Relaxed structures from a DFT study of an O vacancy near the interface of SiO2 on the polar faces of Al0.25Ga0.75N

They can include metastable forms and reference structures, such as a clean host or a free molecule. Learned potentials proposed many of the starting structures, and made any amorphous part.

A periodic cell (Al20Ga59H6N75O72Si33), relaxed in HSE06:
265
Lattice="11.4786 0 0 -0.4415 11.4701 0 0.8757 -0.6175 24.9292" pbc="T T T"
N 2.328 8.846 0.447
N 8.477 7.203 0.484
N 4.629 11.085 0.615
N 9.409 4.179 0.685
N 3.295 5.734 0.714
N 0.166 6.472 0.691
N 5.408 7.952 0.671
N 1.04 3.405 0.846
N 6.243 4.91 0.751
N 10.771 9.582 0.822
N 7.785 10.337 0.849
N 1.886 0.418 0.852
N 10.373 1.147 0.922
N 7.23 1.921 0.876
N 4.142 2.713 0.977
Ga 10.295 7.733 1.22
Ga 4.08 9.314 1.227
Ga 3.744 0.865 1.328
Ga 11.164 4.721 1.329
Ga 8.032 5.426 1.251
Ga 1.929 7.069 1.255
Ga 7.208 8.528 1.305
Al 1.079 10.058 1.258
Ga 6.8 0.105 1.368
Al 0.598 1.662 1.447
Ga 9.021 2.412 1.404
Ga 2.79 3.992 1.431
Al 5.018 6.19 1.372
Al 9.496 10.867 1.427
Ga 5.917 3.189 1.51
N 8.038 5.465 3.239
N 10.275 7.736 3.2
N 4.113 9.243 3.229
N 1.107 9.995 3.189
N 6.779 0.105 3.311
N 3.729 0.869 3.294
N 0.631 1.657 3.312
N 8.98 2.421 3.347
N 11.174 4.708 3.276
N 5.008 6.236 3.273
N 1.974 7.027 3.252
N 7.157 8.499 3.252
N 9.449 10.806 3.3
N 5.915 3.222 3.419
N 2.81 4.015 3.362
Ga 1.95 0.337 3.871
Ga 10.329 1.136 3.919
Ga 4.124 2.671 3.946
Ga 1.032 3.451 3.938
Ga 9.397 4.226 3.918
Al 6.322 4.994 3.919
Al 3.262 5.767 3.906
Ga 0.169 6.498 3.866
Ga 8.516 7.238 3.886
Al 5.424 8.003 3.867
Al 2.387 8.772 3.877
Ga 10.79 9.514 3.851
Ga 7.665 10.287 3.911
Ga 4.577 11.034 3.922
Ga 7.217 1.89 3.97
N 1.939 0.351 5.817
N 6.327 4.987 5.814
N 3.235 5.769 5.81
N 0.187 6.464 5.842
N 8.525 7.26 5.84
N 5.417 8.038 5.778
N 2.405 8.751 5.807
N 10.777 9.523 5.802
N 10.321 1.123 5.855
N 7.194 1.851 5.903
N 4.115 2.662 5.885
N 0.996 3.455 5.87
N 9.444 4.227 5.865
N 7.625 10.32 5.868
N 4.6 11.02 5.885
Ga 8.985 2.409 6.45
Ga 2.781 3.971 6.45
Al 11.185 4.709 6.445
Al 1.929 6.995 6.416
Al 4.144 9.265 6.446
Ga 1.058 10.043 6.448
Ga 9.433 10.791 6.439
Al 6.768 0.098 6.48
Ga 3.7 0.852 6.474
Ga 0.618 1.633 6.462
Ga 5.898 3.199 6.484
Ga 8.082 5.477 6.509
Ga 5.012 6.26 6.498
Ga 10.305 7.755 6.45
Ga 7.177 8.518 6.492
N 11.184 4.675 8.329
N 1.931 6.971 8.322
N 6.761 0.114 8.376
N 3.673 0.892 8.428
N 0.65 1.585 8.406
N 8.978 2.391 8.369
N 5.867 3.235 8.438
N 2.812 3.927 8.386
N 10.276 7.777 8.398
N 4.179 9.239 8.361
N 1.067 10.102 8.416
N 9.437 10.774 8.375
N 8.036 5.451 8.462
N 5.062 6.254 8.492
N 7.134 8.488 8.457
Al 4.118 2.683 8.936
Ga 0.118 6.47 8.931
Ga 2.384 8.77 8.911
Al 1.958 0.379 9.037
Ga 10.31 1.108 8.962
Ga 7.208 1.915 9.017
Ga 1.032 3.397 9.026
Ga 9.416 4.172 9.007
Ga 3.277 5.691 9.024
Ga 7.657 10.289 8.995
Ga 4.561 11.048 9.022
Al 6.321 4.957 9.13
Ga 8.513 7.246 9.098
Al 5.423 8.015 9.147
Ga 10.774 9.544 9.062
N 4.088 2.727 10.774
N 10.298 1.119 10.864
N 9.432 4.108 10.917
N 0.155 6.491 10.856
N 2.357 8.697 10.852
N 7.691 10.294 10.914
N 1.992 0.394 10.992
N 7.252 1.915 10.969
N 0.99 3.312 10.97
N 3.202 5.728 11.008
N 8.533 7.244 11.04
N 4.53 11.023 11.01
N 6.313 4.931 11.091
N 5.341 8.08 11.139
N 10.819 9.582 11.062
Al 1.875 6.959 11.166
Ga 6.791 0.112 11.519
Ga 3.806 1.001 11.501
Al 0.545 1.543 11.545
Al 9.022 2.372 11.539
Ga 11.195 4.675 11.51
Ga 1.164 10.057 11.534
Ga 9.428 10.835 11.53
Ga 5.818 3.079 11.574
Ga 2.746 3.894 11.638
Ga 8.159 5.406 11.655
Ga 10.33 7.74 11.729
Ga 7.216 8.544 11.679
Al 3.941 9.337 11.666
Ga 4.973 6.217 11.792
O 5.059 1.963 13.033
O 2.734 9.708 13.132
O 11.706 0.942 13.156
O 9.313 2.131 13.229
H 2.8 3.773 13.16
O 11.369 5.132 13.25
H 10.539 7.85 13.248
O 6.927 -0.074 13.29
O 8.683 5.232 13.372
O 7.516 8.919 13.448
O 4.987 6.036 13.618
O 9.074 11.037 13.709
Si 10.291 1.074 13.935
Si 7.49 10.409 14.037
Si 10.07 5.215 14.183
Si 5.189 2.221 14.652
O 3.26 7.65 14.652
Si 3.025 9.234 14.708
O 6.363 3.364 14.792
Si 4.141 6.319 14.958
O 4.417 9.972 14.987
O 3.714 2.663 15.15
O 10.158 3.983 15.22
O 3.006 5.179 15.207
O 10.077 6.525 15.169
O 10.62 1.437 15.471
O 5.576 0.962 15.579
O 6.936 10.477 15.567
O 1.145 3.204 15.677
Si 2.679 3.713 15.807
O 1.902 9.502 15.847
O 7.744 5.55 15.899
Si 5.386 10.873 15.908
Si 11.059 2.924 16.003
Si 7.113 4.035 16.073
O 5.042 6.527 16.331
Si 8.941 6.629 16.294
O 8.651 8.227 16.545
O 8.135 2.976 16.736
O 10.954 9.594 16.707
O 5.928 4.229 17.163
Si 1.01 9.354 17.21
O 2.953 3.786 17.372
Si 9.491 9.343 17.384
O 4.943 10.508 17.414
O 10.613 3.01 17.57
Si 5.588 5.726 17.668
O 9.462 6.13 17.743
O 8.627 10.692 17.662
O 1.147 7.918 18
Si 9.059 2.924 18.074
O 1.484 10.511 18.261
O 6.918 6.24 18.497
Si 3.13 4.572 18.745
O 4.385 5.602 18.728
O 8.845 1.548 18.867
Si 8.428 5.737 18.927
O 9.877 8.864 18.886
Si 8.484 -0.01 18.989
O 1.832 5.494 19.023
Si 4.955 10.909 18.986
O 8.578 4.124 19.068
O 4.518 0.798 19.163
O 6.925 -0.177 19.255
Si 1.419 7.021 19.352
Si 1.736 -0.438 19.798
O 3.406 3.366 19.765
O 4.461 9.639 19.899
O 2.15 1.107 20.028
Si 3.624 1.804 20.084
O 2.65 7.703 20.153
Si 9.983 9.812 20.205
O 11.235 10.814 20.193
O 8.914 6.456 20.285
O 11.585 6.856 20.31
O 8.713 10.784 20.298
Si 3.293 9.006 20.888
O 2.159 10.171 20.852
Si 10.181 7.103 21.063
O 10.046 8.692 21.345
O 4.405 1.932 21.485
O 5.73 -0.249 22.158
Si 5.259 1.206 22.617
O 10.07 6.477 22.584
O 5.969 8.664 23.148
O 5.365 4.227 23.239
O 1.633 7.336 23.189
O 11.482 4.323 23.286
O 2.753 4.692 23.349
O 6.476 1.969 23.369
O 10.223 1.951 23.383
O 8.788 4.143 23.4
O 7.356 6.286 23.381
Si 2.839 8.383 23.363
O 1.545 0.838 23.488
O 4.628 6.635 23.5
O 8.193 -0.558 23.577
O 8.645 8.348 23.569
O 2.228 9.897 23.595
Ga 6.01 10.401 23.579
O 10.323 10.352 23.625
Ga 7.028 3.743 23.733
Ga 1.212 5.611 23.665
Si 8.916 6.762 23.68
O 4.118 0.795 23.762
Si 10.221 3.495 23.798
Si 4.196 5.086 23.847
Si 6.107 7.263 23.831
Ga 11.279 0.6 23.872
Si 2.761 -0.026 24.026
Si 8.854 9.866 24.011
H 11.592 9.053 24.732
H 8.06 1.276 24.782
H 1.952 2.78 24.752
H 5.095 2.127 24.894

A periodic cell (Al40Ga118H12N150O145Si66, charge +2), relaxed in HSE06:
531
Lattice="11.0371 11.4701 0 -11.9201 11.4701 0 0.8757 -0.6175 24.9292" pbc="T T T"
N 1.846 20.304 0.44
N -2.995 7.127 0.511
N -3.43 18.658 0.459
N 4.615 11.026 0.609
N -6.854 11.055 0.579
N -2.501 15.585 0.619
N -2.071 4.149 0.725
N 3.283 5.73 0.739
N 0.163 6.426 0.746
N -6.076 7.916 0.681
N 5.396 7.928 0.662
N 2.3 8.755 0.737
N 1.447 11.749 0.674
N -5.672 16.361 0.725
N 2.838 17.172 0.735
N -0.284 17.893 0.697
N -0.697 9.515 0.85
N -3.699 10.275 0.849
N -1.494 12.546 0.843
N -4.676 13.347 0.833
N 0.611 14.808 0.782
N 5.794 16.356 0.781
N -1.174 21.027 0.845
N -1.114 1.135 0.936
N 1.04 3.387 0.868
N 7.783 10.325 0.863
N -10.05 11.875 0.88
N 6.78 13.367 0.892
N -7.776 14.153 0.95
N 3.679 14.119 0.953
Ga -7.394 9.292 1.215
Ga -3.867 16.858 1.215
Ga -1.617 19.174 1.231
Ga -3.454 5.385 1.309
Ga -1.212 7.669 1.272
Ga -4.274 8.466 1.309
Ga 7.235 8.508 1.313
Ga 4.128 9.289 1.344
Al -10.432 10.056 1.289
Ga -5.127 11.527 1.346
Ga -8.18 12.303 1.312
Ga 3.312 12.281 1.34
Ga -0.753 16.135 1.308
Ga 1.471 18.497 1.271
Ga 2.796 3.941 1.443
Ga -0.326 4.673 1.382
Al 5.031 6.157 1.386
Ga 1.885 6.949 1.442
Al 1.036 10.004 1.403
Al -1.991 10.799 1.418
Ga 6.352 11.555 1.372
Al 0.204 13.063 1.384
Ga -2.879 13.831 1.366
Ga 8.565 13.853 1.437
Ga 2.35 15.423 1.426
Al 4.563 17.637 1.391
Al 0.587 1.644 1.475
Al 9.491 10.854 1.45
Ga -5.991 14.623 1.481
Ga 5.456 14.624 1.508
N -1.209 7.702 3.237
N 7.157 8.469 3.248
N -7.374 9.218 3.212
N 0.21 13.076 3.246
N -0.743 16.134 3.247
N -3.872 16.902 3.201
N 1.526 18.474 3.249
N -1.644 19.177 3.2
N 0.659 21.443 3.2
N 0.626 1.637 3.332
N -0.309 4.677 3.314
N -3.446 5.432 3.275
N 5.01 6.207 3.276
N -4.323 8.464 3.257
N 4.119 9.21 3.286
N 1.095 9.974 3.264
N -2.03 10.777 3.284
N 9.445 10.786 3.315
N -5.142 11.545 3.286
N 6.326 11.548 3.313
N -8.191 12.314 3.28
N 3.27 12.298 3.281
N -2.922 13.846 3.297
N 2.363 15.451 3.349
N 4.559 17.678 3.284
N 2.817 3.987 3.365
N 1.964 6.979 3.358
N 8.531 13.864 3.369
N -5.994 14.661 3.389
N 5.458 14.662 3.417
Ga 0.14 6.457 3.942
Ga -2.979 7.208 3.921
Al -6.062 7.979 3.873
Al 5.44 7.965 3.902
Al 2.386 8.74 3.942
Ga -0.719 9.482 3.897
Ga -3.823 10.257 3.91
Ga 7.664 10.264 3.924
Ga -6.905 11.009 3.917
Ga -9.968 11.787 3.882
Ga 1.506 11.789 3.917
Ga -1.58 12.571 3.908
Ga 9.885 12.583 3.947
Ga -7.783 14.107 3.945
Ga 0.588 14.881 3.921
Ga -2.518 15.657 3.898
Al -5.584 16.428 3.91
Al 5.868 16.434 3.937
Al 2.814 17.21 3.907
Ga -0.277 17.933 3.863
Ga -3.398 18.674 3.884
Al 1.941 20.22 3.883
Ga -1.135 20.959 3.865
Ga 1.036 3.422 3.968
Ga -2.089 4.193 3.957
Al 3.278 5.72 3.956
Ga 4.581 11.015 3.955
Ga -4.695 13.325 3.95
Ga 6.766 13.337 3.984
Ga 3.676 14.116 3.951
N 3.244 5.74 5.838
N -6.065 8.019 5.777
N 5.423 8.01 5.793
N 2.405 8.728 5.842
N -0.71 9.5 5.826
N -9.979 11.802 5.821
N 1.494 11.803 5.835
N -1.594 12.569 5.835
N 0.55 14.894 5.846
N -2.475 15.668 5.839
N -5.586 16.431 5.799
N 5.88 16.435 5.823
N 2.788 17.215 5.803
N -0.256 17.906 5.83
N -3.393 18.703 5.83
N 1.963 20.201 5.804
N -1.142 20.971 5.806
N 0.999 3.437 5.89
N -2.037 4.206 5.891
N 0.179 6.441 5.888
N -2.959 7.238 5.862
N -3.853 10.299 5.861
N 7.625 10.297 5.871
N -6.877 10.999 5.875
N 4.597 11.001 5.898
N 9.88 12.574 5.872
N -4.719 13.297 5.879
N 6.749 13.302 5.91
N -7.798 14.108 5.878
N 3.668 14.107 5.88
Al 1.93 6.963 6.446
Ga -2.933 13.855 6.444
Ga 2.332 15.421 6.447
Al -0.735 16.153 6.436
Al 1.485 18.444 6.415
Ga 0.621 1.611 6.484
Ga 2.787 3.94 6.472
Al -0.296 4.681 6.482
Ga -3.404 5.455 6.534
Ga 5.025 6.229 6.517
Ga -1.185 7.734 6.49
Ga -4.309 8.502 6.505
Ga 7.186 8.494 6.502
Al -7.337 9.247 6.451
Al 4.15 9.24 6.467
Ga 1.049 10.021 6.472
Ga -2.053 10.775 6.454
Ga 9.437 10.77 6.451
Al -5.152 11.548 6.478
Al 6.33 11.549 6.49
Ga -8.218 12.3 6.48
Ga 3.256 12.306 6.492
Ga 0.169 13.087 6.477
Ga 8.543 13.858 6.471
Ga -6.014 14.643 6.481
Ga 5.453 14.651 6.494
Ga -3.831 16.92 6.503
Ga 4.564 17.712 6.505
Ga -1.612 19.202 6.452
Ga 0.617 21.494 6.456
N 1.931 6.947 8.336
N -0.735 16.128 8.317
N 1.488 18.426 8.312
N 0.652 1.572 8.421
N 2.812 3.908 8.397
N -0.297 4.659 8.356
N -1.203 7.766 8.424
N -7.3 9.228 8.361
N 4.184 9.22 8.368
N 1.063 10.085 8.421
N -2.042 10.763 8.383
N 9.444 10.761 8.38
N -5.158 11.572 8.37
N 6.323 11.57 8.375
N -8.246 12.348 8.429
N 3.227 12.349 8.433
N 0.202 13.043 8.407
N -2.941 13.846 8.358
N 8.539 13.853 8.383
N -6.05 14.687 8.428
N 5.421 14.697 8.44
N 2.362 15.385 8.375
N -3.877 16.904 8.449
N -1.639 19.234 8.394
N 0.627 21.559 8.415
N -3.445 5.441 8.478
N 5.069 6.233 8.495
N -4.347 8.48 8.463
N 7.142 8.471 8.456
N 4.615 17.715 8.491
Ga 2.382 8.75 8.912
Al -7.799 14.137 8.941
Al 3.67 14.148 8.929
Ga -0.321 17.924 8.929
Ga 1.941 20.224 8.913
Ga 1.032 3.384 9.05
Ga -2.065 4.163 9.037
Ga 3.283 5.672 9.036
Ga 0.116 6.455 8.956
Ga -3.822 10.279 9.008
Ga 7.666 10.274 8.996
Ga -6.916 11.037 9.025
Ga 4.566 11.034 9.011
Al 1.504 11.832 9.038
Ga -1.615 12.566 8.974
Ga 9.87 12.565 8.977
Ga -4.709 13.371 9.018
Ga 6.767 13.377 9.016
Ga 0.588 14.856 9.034
Ga -2.499 15.626 9.008
Ga 2.832 17.15 9.026
Ga -2.97 7.238 9.118
Al 5.432 7.995 9.15
Ga -0.705 9.534 9.089
Al -9.962 11.833 9.051
Al -5.589 16.408 9.127
Al 5.875 16.425 9.14
Ga -3.398 18.697 9.097
Ga -1.138 21 9.075
Al -6.058 8.006 9.154
N 2.361 8.678 10.835
N -7.832 14.192 10.773
N 3.636 14.196 10.759
N -0.285 17.95 10.849
N 1.918 20.152 10.846
N -2.05 4.112 10.947
N 0.157 6.487 10.874
N -3.784 10.291 10.923
N 7.699 10.288 10.905
N -1.625 12.583 10.871
N 9.859 12.586 10.876
N -2.483 15.569 10.915
N 0.987 3.312 10.99
N 3.211 5.718 11.012
N -6.948 11.021 11.009
N 4.529 11.022 10.991
N -9.929 11.857 10.998
N 1.535 11.852 10.977
N -4.665 13.379 10.965
N 6.813 13.387 10.954
N 0.547 14.775 10.975
N 2.759 17.189 11.005
N -3.379 18.702 11.033
N -2.946 7.249 11.051
N -6.137 8.081 11.142
N 5.351 8.068 11.135
N -0.651 9.58 11.08
N -5.593 16.388 11.075
N 5.869 16.417 11.099
N -1.09 21.047 11.069
Al 1.882 6.947 11.172
Al 1.432 18.419 11.17
Ga 3.339 12.46 11.425
Ga -0.284 4.675 11.546
Ga 9.436 10.83 11.538
Ga -5.128 11.58 11.522
Ga 6.353 11.585 11.487
Ga -8.118 12.468 11.5
Al -2.899 13.838 11.546
Al 8.576 13.838 11.544
Ga -0.724 16.14 11.519
Al 0.549 1.541 11.557
Ga 2.75 3.888 11.646
Al -7.539 9.334 11.649
Al 3.947 9.327 11.623
Ga -10.299 10.047 11.571
Ga 1.181 10.043 11.563
Ga -2.046 10.831 11.55
Al 0.099 13.006 11.55
Ga -6.099 14.547 11.572
Ga 5.381 14.568 11.553
Ga 2.304 15.358 11.646
Ga -3.321 5.418 11.679
Ga -1.148 7.738 11.745
Ga -4.263 8.545 11.695
Ga 7.228 8.535 11.666
Ga -3.755 16.868 11.656
Ga -1.584 19.204 11.728
Ga 4.988 6.196 11.785
Ga 4.519 17.694 11.807
O -6.86 13.455 13.025
O 4.673 13.58 13.016
O -8.812 9.74 13.097
O 2.682 9.755 13.053
O 0.231 0.971 13.176
H 2.793 3.783 13.168
O 6.479 11.363 13.249
O -0.214 12.408 13.163
O -2.599 13.614 13.236
O 8.857 13.617 13.236
H 2.349 15.26 13.17
H -1.37 19.316 13.246
O -0.107 5.183 13.274
H -0.945 7.867 13.264
O -4.997 11.405 13.293
O -0.549 16.625 13.252
O -2.788 5.339 13.399
O 7.563 8.907 13.428
O -3.232 16.702 13.372
O -3.96 8.93 13.463
O 5.033 5.913 13.598
O 4.476 17.575 13.639
O -2.409 11.053 13.733
O 9.083 11.057 13.694
Si -1.624 12.559 13.948
Si 9.848 12.575 13.943
Si -3.993 10.422 14.047
Si 7.513 10.403 13.995
Si -1.403 5.294 14.211
Si -1.847 16.712 14.188
O 3.463 7.716 14.444
Si 3.063 9.264 14.596
Si -6.742 13.748 14.637
Si 4.803 13.888 14.606
Si -8.527 9.299 14.687
O 2.753 19.186 14.682
O -5.557 14.873 14.779
O 5.938 15.062 14.759
Si 4.188 6.33 14.902
O -7.134 10.05 14.94
O 4.36 10.16 14.863
Si 3.646 17.862 14.988
O -8.214 14.215 15.121
O -1.348 4.04 15.223
O 2.986 5.27 15.214
O -1.363 6.59 15.226
O 3.322 14.232 15.165
O -1.739 15.492 15.237
O -1.866 18.035 15.16
O 2.528 16.714 15.279
O 5.313 12.618 15.429
O -0.873 1.49 15.478
O 6.921 10.491 15.506
O -1.289 12.939 15.48
O -4.582 10.487 15.568
O -6.357 12.488 15.558
O 1.123 3.277 15.66
O 1.914 9.331 15.721
Si 5.402 11.05 15.719
O 0.725 14.69 15.721
Si 2.66 3.782 15.783
O -9.685 9.6 15.779
O -3.719 5.706 15.949
Si -6.132 10.923 15.858
Si 2.25 15.227 15.852
O -4.199 17.061 15.887
Si -0.439 2.985 16.001
Si -0.849 14.424 16.018
Si -4.824 15.548 16.063
Si 6.678 15.661 16.075
O 5.047 6.582 16.293
Si -3.013 18.151 16.271
O -6.487 6.621 16.36
Si -2.48 6.726 16.367
O 8.576 8.273 16.509
O -1.099 21.176 16.634
O -2.686 8.326 16.695
O -0.42 9.71 16.652
O -3.797 14.498 16.734
O 7.675 14.574 16.735
Si 1.039 9.13 17.075
O -6.02 15.745 17.146
Si 0.435 20.906 17.122
O 4.872 10.869 17.215
O 5.474 15.801 17.156
Si 9.376 9.422 17.34
O 2.936 3.806 17.353
Si -1.833 9.497 17.437
O -6.594 10.58 17.361
O 2.535 15.254 17.427
O -0.887 3.086 17.571
Si 5.557 5.775 17.639
O 8.469 10.743 17.635
O -1.316 14.513 17.582
O 0.906 7.604 17.689
O -2.779 10.791 17.666
Si 5.099 17.278 17.686
O -2.496 17.677 17.733
O -2.02 6.177 17.82
O 0.558 19.452 17.875
Si -2.443 3.01 18.071
Si -2.875 14.458 18.072
O -10.128 10.566 18.201
O 1.785 9.951 18.283
O -4.609 6.315 18.522
O 6.872 6.289 18.485
Si 3.119 4.588 18.723
O 4.323 5.674 18.672
Si 4.821 11.244 18.761
O 8.379 13.086 18.836
Si 2.625 16.124 18.759
O 3.904 17.12 18.758
O -2.119 20.431 18.838
O -1.244 9.218 18.943
Si -6.527 10.993 18.916
Si 7.92 11.554 18.949
O -3.108 13.097 18.891
O 1.319 17.062 18.916
Si -3.533 17.271 18.906
Si -3.111 5.793 18.955
Si -3.423 11.53 18.976
O -2.939 4.183 19.102
O 1.775 5.422 19.064
O -7.381 12.355 19.15
O 3.847 12.519 19.082
O -3.359 15.663 19.057
Si 1.232 6.93 19.157
O -4.982 11.299 19.189
O 6.334 11.529 19.2
Si 0.873 18.584 19.229
O 4.198 9.904 19.446
Si 2.666 9.447 19.565
Si -10.3 11.118 19.722
O 3.464 3.413 19.759
O 2.418 7.871 19.773
O -7.053 9.735 19.811
O 2.081 1.189 19.886
O 2.786 14.981 19.89
Si -8.352 13.306 20.041
O 2.106 19.308 19.982
O -0.005 6.848 20.216
Si 9.875 9.899 20.163
O 11.125 10.916 20.167
Si 3.21 13.476 20.234
O -0.402 18.419 20.239
O -2.671 6.553 20.313
O 8.568 10.832 20.252
O -2.747 10.876 20.3
O -3.069 17.998 20.27
Si -1.425 9.983 20.361
Si -8.268 9.123 20.693
O -9.392 10.283 20.768
O -0.287 11.07 20.825
O 1.836 12.762 20.792
O 2.131 10.146 20.932
Si -1.355 7.136 21.05
Si -1.792 18.653 21.016
Si 1.207 11.385 21.281
O -1.954 20.241 21.302
O -1.458 8.726 21.358
O 4.327 13.601 21.387
O -7.719 13.338 21.525
O -6.055 11.319 22.113
O 5.362 11.276 22.144
O -7.887 8.69 22.224
O -1.865 17.998 22.538
O -1.381 6.456 22.552
Si -6.757 12.662 22.595
Si 4.96 12.754 22.581
O 1.205 11.455 23.011
O 5.991 8.625 23.076
O 5.481 4.729 23.235
O -5.382 8.627 23.159
O -0.483 15.831 23.226
O 1.105 18.783 23.242
O 0.033 4.304 23.328
O 2.763 4.707 23.335
O -1.384 13.372 23.256
O -3.145 15.381 23.313
O 4.889 15.617 23.296
O -1.302 1.98 23.399
O -4.151 6.19 23.395
O 7.401 6.312 23.385
O 1.767 7.343 23.354
O 6.138 13.463 23.432
O -5.71 13.628 23.365
O 2.298 16.131 23.372
O 1.533 0.893 23.533
O -2.637 4.283 23.478
O 3.164 9.623 23.479
Ga -5.466 10.37 23.516
Ga 5.998 10.361 23.539
O 4.206 18.06 23.538
Si 2.237 19.859 23.546
O 4.375 6.908 23.633
O -2.819 8.205 23.611
O 8.64 8.394 23.57
O -1.155 10.195 23.642
O 10.309 10.392 23.626
O -3.692 10.838 23.563
O 7.72 10.921 23.62
O 3.617 12.339 23.571
Ga 1.207 5.592 23.73
Si -2.555 6.593 23.678
O -9.519 9.858 23.688
O -7.808 12.071 23.744
Si -1.662 14.894 23.729
Ga -4.92 15.283 23.708
Ga 0.754 17.052 23.668
Si -2.967 18.3 23.666
Si -5.361 7.224 23.835
Si 6.14 7.271 23.836
Ga -0.636 11.891 23.846
Ga 6.601 15.285 23.767
Ga -0.221 0.636 23.886
Si -1.245 3.51 23.85
Si 4.14 5.183 23.904
Si 3.061 8.052 23.928
Si 2.62 11.122 23.881
Si 3.746 16.53 23.869
Si -2.649 9.733 24.012
Si 8.853 9.902 24.031
Si -9.235 11.403 24.054
H -3.849 12.696 24.741
H 1.566 14.285 24.696
H 1.93 2.741 24.775
H 0.124 8.966 24.759
H 7.608 12.736 24.797
H -0.34 20.514 24.756
H -6.794 13.577 24.865
H 4.642 13.558 24.872
